DFT results

Calculations on GaLu3O6 (Cm) with PBE yield an average Lu-site bond length (first coordination sphere) of 2.202 Å.